DFT results

Formula & Space group & Theory & Result \\
\hline
Mo2MnSi2 & P4/mbm & r²SCAN & mass per unit volume 7.17 g/cm3; cohesive energy of the solid 5.14 eV atom⁻¹; DOS at E$_F$ 0.236 per eV per atom \\
MnCd$_2$O$_3$ & P31m, no. 157 & r2SCAN+U & mass per unit volume 5.94 g/cm3; energy above the convex hull of competing phases 65 meV atom⁻¹ \\
MoRbBr$_4$ & C2/c, no. 15 & r²SCAN & mass per unit volume 4.30 g/cm3; energy above the convex hull of competing phases 45 meV atom⁻¹; cohesive energy of the solid 3.14 eV atom⁻¹ \\
PaBiBa$_2$O$_6$ & R-3, no. 148 & r²SCAN & mass per unit volume 7.71 g/cm3; energy above the convex hull of competing phases 6 meV atom⁻¹; cohesive energy of the solid 5.94 eV atom⁻¹ \\
NbRuNa$_2$O$_6$ & Fm-3m, no. 225 & r²SCAN & mass per unit volume 4.76 g/cm3; cohesive energy of the solid 5.24 eV atom⁻¹; DOS at E$_F$ 0.081 per eV per atom \\
Co2B2O5 & P-1 & r²SCAN & mass per unit volume 4.20 g/cm3; energy above the convex hull of competing phases 56 meV atom⁻¹ \\
PtNi$_2$P$_6$ & P2$_1$/c, no. 14 & r²SCAN & mass per unit volume 6.42 g/cm3; energy above the convex hull of competing phases 21 meV atom⁻¹; cohesive energy of the solid 4.46 eV atom⁻¹; DOS at E$_F$ 0.03 per eV per atom \\
Hg$_2$Pu & P6/mmm, no. 191 & HSE & mass per unit volume 14.48 g/cm3 \\